Simulation summary

## NbAl3 (I4/mmm), Si on Al's site, the lowest of the inequivalent sites
optB86b-vdW on r2SCAN geometries results
remark: not checked against measurements
heat of solution of silicon (references: bulk Si and bulk Al): 0.20 eV

## Al<sub>2</sub>Au (No. 225), bismuth-on-gold substitution (Bi<sub>Au</sub>)
PBEsol on r2SCAN geometries results
remark: not checked against measurements
heat of solution of bismuth (references: bulk Bi and bulk Au): 2.75 eV

## NbC (Fm-3m), F trapped at a vacancy of C, F next to 6 Nb and 12 C, including the vacancy's formation, F taken from F2 gas, removed C referred to the pure element
r2SCAN+rVV10 on rescaled r2SCAN geometries results
remark: not checked against measurements; the defect's cell may have distorted, which slightly raises its energy
solution energy without ZPE correction: -2.67 eV
ZPE-corrected solution energy (ZPE from r2SCAN): -2.67 eV

## Mo<sub>3</sub>Si (No. 223), calcium-on-molybdenum substitution (Ca<sub>Mo</sub>)
PBEsol on r2SCAN geometries results
remark: not checked against measurements
heat of solution of calcium (references: bulk Ca and bulk Mo): 2.70 eV

## AlRu (No. 221), antimony-on-ruthenium substitution (Sb<sub>Ru</sub>), rich limits set by the pure elements or spontaneous vacancies, ignoring other compounds
optB86b-vdW on r2SCAN geometries results
remark: not checked against measurements; may not be converged with the cell's size
Sb impurity formation energy in the Ru-rich limit, referenced to bulk Sb: 1.60 eV
Sb impurity formation energy in the Al-rich limit, referenced to bulk Sb: 0.34 eV

## MoSi<sub>2</sub> (No. 139), boron in an interstitial position (B<sub>i</sub>), most stable site, B next to 4 Si and 4 Mo, B taken from B2H6 with release of H2
r2SCAN results
remark: not checked against measurements
solution energy without ZPE correction: 2.21 eV
zero-point-corrected energy of solution ΔE<sub>sol</sub>: 1.89 eV

## SiTi (No. 62), beryllium-on-titanium substitution (Be<sub>Ti</sub>), rich limits set by the pure elements or spontaneous vacancies, ignoring other compounds
optB86b-vdW on r2SCAN geometries results
remark: not checked against measurements
Be impurity formation energy in the Ti-rich limit, referenced to bulk Be: 3.25 eV
Be impurity formation energy in the Si-rich limit, referenced to bulk Be: 1.71 eV

## IrSi (No. 62), zirconium-on-iridium substitution (Zr<sub>Ir</sub>), rich limits set by the pure elements or spontaneous vacancies, ignoring other compounds
optB86b-vdW on r2SCAN geometries results
remark: not checked against measurements; may not be converged with the cell's size
Zr impurity formation energy in the Ir-rich limit, referenced to bulk Zr: 0.30 eV
Zr impurity formation energy in the Si-rich limit, referenced to bulk Zr: -1.00 eV

## Mo3Al (Pm-3n), Sb on Al's site
r2SCAN results
remark: not checked against measurements
heat of solution of antimony (references: bulk Sb and bulk Al): 1.24 eV

## Ta2N (P-31m), Sb on N's site, the lowest of the inequivalent sites, rich limits set by the pure elements or spontaneous vacancies, ignoring other compounds
PBEsol on r2SCAN geometries results
remark: not checked against measurements
Sb impurity formation energy in the Ta-rich limit, referenced to bulk Sb: 6.99 eV
Sb impurity formation energy in the N-rich limit, referenced to bulk Sb: 10.16 eV

## NTa (No. 189), sulfur in an interstitial position (S<sub>i</sub>), most stable site, S takes a site of N and pushes that atom out, S next to 5 Ta and 6 N, host N displaced off the lattice sites, S taken from H2S with release of H2
r2SCAN results
remark: not checked against measurements; the small cell strains the interstitial, raising its energy
solution energy without ZPE correction: 4.67 eV
zero-point-corrected energy of solution ΔE<sub>sol</sub>: 4.63 eV

## an extra Sc atom in amorphous Si2N2O, charge +3, Fermi level at mid-gap, mean over cells' lowest sites
r2SCAN results
remark: not checked against measurements; a learned potential made the glass; the guest binds to a flaw of the glass in some cells
solution energy relative to bulk Sc: 0.66 eV
solution energy (atomic Sc reference): -3.35 eV

## Re (P63/mmc), Cd on Re's site
optB86b-vdW on r2SCAN geometries results
remark: not checked against measurements
solution energy of Cd relative to bulk Cd: 2.02 eV

## Pd<sub>2</sub>Si (No. 189), nickel-on-silicon substitution (Ni<sub>Si</sub>), the lowest of the inequivalent sites, rich limits set by the pure elements or spontaneous vacancies, ignoring other compounds
optB86b-vdW on r2SCAN geometries results
remark: not checked against measurements
Ni impurity formation energy in the Pd-rich limit, referenced to bulk Ni: 0.14 eV
Ni impurity formation energy in the Si-rich limit, referenced to bulk Ni: 2.16 eV

## amorphous Zr<sub>2</sub>Al<sub>2</sub>O<sub>7</sub> network, one Kr atom, at one cell's lowest site, centred 2.4 Å from the nearest atom of the undisturbed glass, closest contact Kr to O 2.73 Å
r2SCAN+rVV10 results
remark: not checked against measurements; a learned potential made the glass; bonds of the glass change
insertion energy (from the gas phase, negative when bound): 1.67 eV
zero-point vibrational energy (ZPVE) correction to the solution energy: 0.03 eV

## W2C (P-31m), Be on W's site, rich limits set by the pure elements or spontaneous vacancies, ignoring other compounds
r2SCAN results
remark: not checked against measurements
Be impurity formation energy in the W-rich limit, referenced to bulk Be: 0.71 eV
Be impurity formation energy in the C-rich limit, referenced to bulk Be: 0.66 eV

## Ta5N6 (P63/mcm), interstitial Mo
PBEsol on r2SCAN geometries results
remark: not checked against measurements
solution energy of Mo relative to bulk Mo: 2.45 eV

## TiAlN2 (I41/amd), Bi on N's site, an ordered alloy
PBEsol on r2SCAN geometries results
remark: not checked against measurements
dissolution energy of Bi with bulk Bi and N<sub>2</sub> as reference states: 14.17 eV

## Rh interstitial defect in hydrogenated amorphous silicon nitride with excess Si (SiN:H, 13 at.% H), charge +3, Fermi level at mid-gap, mean over cells' lowest sites
HSE06 on r2SCAN geometries results
remark: not checked against measurements; the glass is a bond-switching model
solution energy (atomic Rh reference): -0.39 eV

## Ta₄N₃ (I4/mmm, #139), silver dopant on a nitrogen site, vacancy-ordered rock-salt structure, lowest-energy inequivalent site
r2SCAN results
remark: not checked against measurements; the ideal crystal is unstable in this method
dissolution energy of Ag with bulk Ag and N<sub>2</sub> as reference states: 8.84 eV

## CNTi<sub>2</sub> (No. 141), bound B–vacancy pair, with the vacancy on the N site,, B next to 6 Ti, one C atom moved from its own site to a site of N, including the vacancy's formation, B taken from α-rhombohedral B, removed N referred to the pure element
r2SCAN+rVV10 on rescaled r2SCAN geometries results
remark: not checked against measurements
solution energy without ZPE correction: 3.06 eV

## AlNTi<sub>2</sub> (No. 194), bound Cl–vacancy pair, with the vacancy on the Ti site,, Cl next to 3 Ti, one Al atom moved from its own site to a site of Ti, including the vacancy's formation, Cl taken from HCl with release of H2, removed Ti referred to the pure element
RPBE on rescaled r2SCAN geometries results
remark: not checked against measurements
solution energy without ZPE correction: 4.10 eV
ZPE-corrected solution energy (ZPE from r2SCAN): 4.10 eV

## Si<sub>2</sub>Ti (No. 63), tungsten-on-titanium substitution (W<sub>Ti</sub>)
PBEsol on r2SCAN geometries results
remark: not checked against measurements
heat of solution of tungsten (references: bulk W and bulk Ti): 1.83 eV

## Ni<sub>2</sub>Si (No. 62), magnesium-on-silicon substitution (Mg<sub>Si</sub>), rich limits set by the pure elements or spontaneous vacancies, ignoring other compounds
r2SCAN results
remark: not checked against measurements
Mg impurity formation energy in the Ni-rich limit, referenced to bulk Mg: -0.43 eV
Mg impurity formation energy in the Si-rich limit, referenced to bulk Mg: 1.15 eV

## Si<sub>2</sub>Zr (No. 63), gallium-on-zirconium substitution (Ga<sub>Zr</sub>), rich limits set by the pure elements or spontaneous vacancies, ignoring other compounds
PBEsol on r2SCAN geometries results
remark: not checked against measurements
Ga impurity formation energy in the Zr-rich limit, referenced to bulk Ga: 4.36 eV
Ga impurity formation energy in the Si-rich limit, referenced to bulk Ga: 2.08 eV

## AlTi (No. 123), chlorine in an interstitial position (Cl<sub>i</sub>), most stable site, Cl next to 1 Al and 4 Ti, host Al displaced off the lattice sites, Cl taken from HCl with release of H2
PBEsol on rescaled r2SCAN geometries results
remark: not checked against measurements; run without spin, though r2SCAN would give the crystal moments
solution energy without ZPE correction: 2.51 eV
ZPE-corrected solution energy (ZPE from r2SCAN): 2.53 eV

## amorphous MgAl<sub>2</sub>O<sub>4</sub> network, one triplet O2 molecule, at one cell's lowest site, centred 1.63 Å from the nearest atom of the undisturbed glass, closest contact O to Mg 2.37 Å
PBE0-D3(BJ) on r2SCAN+rVV10 geometries results
remark: not checked against measurements; a learned potential made the glass; bonds of the glass change; the search can miss sites where the gas takes an electron or reacts
insertion energy (from the gas phase, negative when bound): 0.97 eV

## Al<sub>2</sub>Pt (No. 225), carbon in an interstitial position (C<sub>i</sub>), most stable site, C taken from CH4 with release of H2
RPBE on rescaled r2SCAN geometries results
remark: not checked against measurements; the lowest interstitial has a host atom off its site, which may take a high barrier to reach; in the undisturbed crystal it would dissolve less, bind to vacancies more strongly and perhaps move faster
solution energy without ZPE correction: 3.73 eV
ZPE-corrected solution energy (ZPE from r2SCAN): 3.16 eV

## C<sub>2</sub>SiTi<sub>3</sub> (No. 194), germanium-on-silicon substitution (Ge<sub>Si</sub>)
optB86b-vdW on r2SCAN geometries results
remark: not checked against measurements
heat of solution of germanium (references: bulk Ge and bulk Si): -0.13 eV

## NbSi<sub>2</sub> (No. 180), chromium in an interstitial position (Cr<sub>i</sub>)
RPBE on r2SCAN geometries results
remark: not checked against measurements
solution energy of Cr relative to bulk Cr: 2.67 eV

## RuTi (Pm-3m), interstitial C, most stable site, C next to 2 Ru and 4 Ti, C taken from CH4 with release of H2
RPBE on rescaled r2SCAN geometries results
remark: not checked against measurements
solution energy without ZPE correction: 2.72 eV
ZPE-corrected solution energy (ZPE from r2SCAN): 2.19 eV

## an extra Pd atom in hydrogenated amorphous silicon carbonitride (SiCN:H) with 39% H, charge 0, mean over cells' lowest sites
HSE06 on r2SCAN geometries results
remark: not checked against measurements; the glass is a bond-switching model
solution energy (atomic Pd reference): -2.41 eV